Calculated properties

1. Sr$_2$IrZn (space group R3m), Ir$_{Zn}^{0}$ center, 28-atom host supercell, chemical potentials taken from the elemental phases: HSE06 (remark: doubtful: it includes the strain energy of another functional's geometry) defect formation energy 0.2 eV
2. InSb$_4$Te$_7$ (space group P-3m1), Va$_{Te}^{0}$ center (site 4 of 4), 36-atom host supercell, chemical potentials taken from the elemental phases: PET-MAD-S 1.6 (machine-learned potential) (remark: doubtful: it includes the strain energy of another functional's geometry) defect formation energy 1.6 eV
3. Nb3WV2C6 (space group Pm), neutral Nb vacancy (site 2 of 3), 24-atom cell, from the pure elements: PBEsol defect formation energy 4.4 eV
4. Zr6N2O (space group Pnnm), neutral N vacancy, 36-atom cell, from the pure elements: r²SCAN+D3(BJ)-ATM (remark: doubtful: it includes the strain energy of another functional's geometry) defect formation energy 4.0 eV
5. ScGe$_3$ (space group Cmcm), Va$_{Sc}^{0}$ center, Ge-rich limit, 32-atom supercell: PET-OMat-S (machine-learned potential) defect formation energy 1.5 eV
6. Zn$_3$Al$_2$S$_5$Se (space group R3), Se$_{S}^{0}$ center (site 1 of 3), 33-atom host supercell, chemical potentials taken from the elemental phases: HSE06 (remark: doubtful: it includes the strain energy of another functional's geometry) defect formation energy 0.4 eV
7. Zn$_7$Se$_6$Te (space group Imm2), Va$_{Zn}^{0}$ center (site 3 of 4), 28-atom host supercell, chemical potentials taken from the elemental phases: r2SCAN defect formation energy 2.9 eV
8. Ti$_6$PtTe$_2$ (space group P-62m), Va$_{Te}^{0}$ center, 27-atom host supercell, chemical potentials taken from the elemental phases: HSE06 (remark: doubtful: it includes the strain energy of another functional's geometry) defect formation energy 4.7 eV
9. In2Al5P2As5 (space group Cm), neutral P-on-As antisite (site 3 of 5), 42-atom cell, from the pure elements: LDA defect formation energy -0.2 eV
10. La$_2$CoSi (space group R3m), Si$_{i}^{0}$ center, 28-atom host supercell, chemical potentials taken from the elemental phases: HSE06 (remark: doubtful: it includes the strain energy of another functional's geometry) defect formation energy -0.7 eV
11. Rb$_2$Ag$_2$ZrSe$_2$Te$_2$ (space group C2), Te$_{Ag}^{0}$ center (site 2 of 2), 36-atom host supercell, chemical potentials taken from the elemental phases: r²SCAN+D3(BJ)-ATM (remark: doubtful: it includes the strain energy of another functional's geometry) defect formation energy 1.5 eV
12. Nb$_4$AuZnC$_2$ (space group P-6m2), C$_{i}^{0}$ center, 32-atom host supercell, chemical potentials taken from the elemental phases: HSE06 (remark: doubtful: it includes the strain energy of another functional's geometry) defect formation energy 1.3 eV
13. YZnGa$_2$ (space group P4/mmm), Zn$_{Y}^{0}$ center, 32-atom host supercell, chemical potentials taken from the elemental phases: r²SCAN+SOC (remark: doubtful: it includes the strain energy of another functional's geometry) defect formation energy 3.5 eV
14. Ba$_6$Mg$_2$In (space group Fmmm), Va$_{Ba}^{0}$ center (next to 9 Ba, 2 In and 2 Mg), 27-atom host supercell, chemical potentials taken from the elemental phases: BEEF-vdW (remark: doubtful: it includes the strain energy of another functional's geometry) defect formation energy 1.5 eV
15. In2GaSe3 (space group C2/m), neutral In vacancy (next to 1 In and 3 Se), 36-atom cell, from the pure elements: PET-OMat-S+D3(BJ) (machine-learned potential) defect formation energy 2.6 eV
16. RhCu$_5$ (space group Cmmm), Va$_{Rh}^{0}$ center, Cu-rich limit, 36-atom supercell: MS1 (remark: doubtful: it includes the strain energy of another functional's geometry) defect formation energy 1.2 eV
17. Rh$_2$Ga$_5$ (space group P-1), Rh$_{Ga}^{0}$ center (12-fold site), Ga-rich limit, 28-atom supercell: WC (remark: doubtful: it includes the strain energy of another functional's geometry) defect formation energy 2.1 eV
18. V$_4$C$_3$ (space group Cmmm), H$_{i}^{0}$ center, C-rich limit, 28-atom supercell: TM (remark: doubtful: it includes the strain energy of another functional's geometry) defect formation energy -0.6 eV
19. Ti$_4$MoRu$_3$ (space group P4/mmm), Va$_{Mo}^{0}$ center, 32-atom host supercell, chemical potentials taken from the elemental phases: r²SCAN+rVV10 defect formation energy 2.0 eV
20. Zr$_4$AuGa (space group P4/mcc), Au$_{Zr}^{0}$ center, 24-atom host supercell, chemical potentials taken from the elemental phases: HSE06 (remark: doubtful: it includes the strain energy of another functional's geometry) defect formation energy 0.0 eV
21. Ag$_5$Al$_7$ (space group Pm), Va$_{Al}^{0}$ center (site 1 of 5), Al-rich limit, 24-atom supercell: LDA (remark: doubtful: it includes the strain energy of another functional's geometry) defect formation energy 1.0 eV
22. SnZnGe$_2$O$_6$ (space group R3), F$_{i}^{0}$ center, 40-atom host supercell, chemical potentials taken from the elemental phases: r²SCAN-L (remark: doubtful: it includes the strain energy of another functional's geometry) defect formation energy -1.7 eV
23. Ca$_2$Ni$_4$ZnP$_3$ (space group P-4m2), C$_{i}^{0}$ center, 30-atom host supercell, chemical potentials taken from the elemental phases: HSE06 (remark: doubtful: it includes the strain energy of another functional's geometry) defect formation energy 2.2 eV
24. Sr3NiAg (space group P-1), neutral Ag interstitial, 30-atom cell, from the pure elements: r²SCAN+rVV10 defect formation energy 0.2 eV